Simulation summary

* Na2AlSi3ON5 [P31]: HSE06 computed lowest direct bandgap 5.37 eV
* Fm-3m ScSb(100) on P63mc InN(11-20): r2SCAN+rVV10 shortest nearest-neighbour distance across the interface 2.06 angstrom, interface dipole -0.0671 eV
* ScZr5Al2 [P4/mmm]: r²SCAN (remark: the magnetic order is undecided) net magnetization 0.1 μB/atom
* R-3m PtCoO2(01-12) on Pnma SnS(100): r2SCAN+rVV10 (remark: this method failed a lab check: work of separation) work of separation 0.785 J m⁻²
* cubic NaCl(100)/tetragonal AgAlS2(110) stack: r2SCAN+rVV10 work of separation 0.386 J m⁻², shortest nearest-neighbour distance across the interface 2.30 angstrom, interface dipole -2.19 eV
* interface of Ga0.75In0.25N with Ga0.625Al0.375N on a (0001) GaN substrate: HSE06+SOC CBO (Ga0.625Al0.375N relative to Ga0.75In0.25N) 1.09 eV, computed band gap Eg of Ga0.75In0.25N 2.30 eV, computed band gap Eg of Ga0.625Al0.375N 3.88 eV
* V2WC2 [P63mc, no. 186]: r²SCAN ΔHf -0.4 eV/atom
* tetragonal TiAl(110)/oP10-CrB4(101) stack: r2SCAN+rVV10 work of separation 4.07 J m⁻², shortest nearest-neighbour distance across the interface 2.25 angstrom, ΔΦ (TiAl relative to CrB4) -1.10 eV
* orthorhombic ZnSb(100) with a cubic NaCl(100) overlayer: r2SCAN+rVV10 with HSE06 band edges VBO (NaCl relative to ZnSb) -2.89 eV, CBO (NaCl relative to ZnSb) 3.13 eV
* trigonal SnS2(0001)/cubic SnF3(100) stack, coincidence cell 2: r2SCAN+rVV10 work of separation 0.153 J m⁻², shortest nearest-neighbour distance across the interface 2.81 angstrom, interface dipole -0.119 eV
* Fm-3m ScAs(100) on Fm-3m CdO(100): r2SCAN+rVV10 shortest nearest-neighbour distance across the interface 2.07 angstrom, interface dipole 0.780 eV
* cuprite Cu2O(111)/cubic ZrO2(111) stack: r2SCAN+rVV10 work of separation 1.46 J m⁻², shortest nearest-neighbour distance across the interface 1.86 angstrom, interface dipole 0.0359 eV
* hexagonal Ti(10-11)/tetragonal MgSiAs2(100) stack: r2SCAN+rVV10 (remark: this method failed a lab check: work of separation) work of separation 3.27 J m⁻²
* NbSi2/CdSe(0001) interface: r2SCAN with HSE06 band edges (remark: this method failed a lab check: a barrier's change between two contacts on one III–V crystal; this method failed a lab check: a barrier's change between two nitrides or other such compounds on Si or Ge) φBn -0.275 eV, φBp 1.69 eV
* orthorhombic CaTi2O4(010)/hexagonal K3Sb(0001) stack: r2SCAN+rVV10 (remark: this method failed a lab check: work of separation) work of separation 0.943 J m⁻²
* Fm-3m Xe(111) on C2/c CaAl4O7(110): r2SCAN+rVV10 work of separation 0.214 J m⁻², shortest nearest-neighbour distance across the interface 2.96 angstrom, interface dipole -0.641 eV
* Ta4Ni4B3 [P-6m2, no. 187]: the RPA on formation and cohesion (on r2SCAN's orbitals) compound formation energy from RPA total energies -0.23 eV/atom, RPA atomization energy per atom 6.24 eV/atom
* Im-3m Fe(100) on Fm-3m LiF(100): r2SCAN+rVV10 shortest nearest-neighbour distance across the interface 2.35 angstrom, interface dipole 1.98 eV
* Fm-3m Al(110) on Pnma NdRhO3(001): r2SCAN+rVV10 shortest nearest-neighbour distance across the interface 1.74 angstrom, interface dipole -0.169 eV
* 3C-Ag(110)/cubic ZnSe(110) stack: r2SCAN+rVV10 shortest nearest-neighbour distance across the interface 2.60 angstrom, interface dipole -0.618 eV
* Fm-3m CaF2(111) on F-43m BeS(110): r2SCAN+rVV10 work of separation 0.994 J m⁻², shortest nearest-neighbour distance across the interface 1.53 angstrom, interface dipole -1.55 eV
* cubic HfRu(110)/tetragonal SnO2(100) stack: r2SCAN+rVV10 (remark: this method failed a lab check: work of separation) work of separation 4.71 J m⁻²
* Nb on InP(110): r²SCAN specific interface energy γi -0.686 J m⁻²
* WS2 on PdSe2: r2SCAN+rVV10 interlayer binding energy per unit area 15.6 meV Å⁻², separation between the two sheets 3.33 angstrom, interface dipole 0.0280 eV
* cubic SrF2(110)/post-perovskite CaPtO3(110) stack: r2SCAN+rVV10 work of separation 1.06 J m⁻², shortest nearest-neighbour distance across the interface 2.07 angstrom, interface dipole -1.64 eV
* Mn3Fe3Co2Ni4 [P4/mmm, no. 123]: r²SCAN bulk modulus B0 171 GPa
* interface of In0.5625Al0.0625Ga0.375As with In0.1875Al0.8125As0.75Sb0.25 on a (001) InP substrate: HSE06+SOC CBO (In0.1875Al0.8125As0.75Sb0.25 relative to In0.5625Al0.0625Ga0.375As) 0.870 eV, VBO (In0.5625Al0.0625Ga0.375As relative to In0.1875Al0.8125As0.75Sb0.25) 0.0698 eV, computed band gap Eg of In0.5625Al0.0625Ga0.375As 0.691 eV, computed band gap Eg of In0.1875Al0.8125As0.75Sb0.25 1.63 eV
* monoclinic Nb6C5(11-1)/cubic InP(110) interface: r2SCAN+rVV10 with HSE06 band edges (remark: this method failed a lab check: a barrier's change between two metals on one substrate) φBn 0.558 eV, φBp 0.824 eV
* trigonal SrMg2N2(10-11) with an orthorhombic GdAlO3(001) overlayer: r2SCAN+rVV10 with HSE06 band edges (remark: 4f levels left out) VBO (GdAlO3 relative to SrMg2N2) -2.78 eV, CBO (GdAlO3 relative to SrMg2N2) 1.11 eV
* rhombohedral CaMgC2O6(10-14)/tetragonal CuBSe2(110) stack: r2SCAN+rVV10 work of separation 0.504 J m⁻², shortest nearest-neighbour distance across the interface 1.47 angstrom, interface dipole -0.886 eV
* cubic AlAs(110)/antiferroelectric PbZrO3(001) stack: r2SCAN+rVV10 work of separation 1.20 J m⁻², shortest nearest-neighbour distance across the interface 1.77 angstrom, interface dipole 2.42 eV
* ZrCo2Si2 [I4/mmm, no. 139]: r²SCAN rigidity modulus 125 GPa, elastic modulus 311 GPa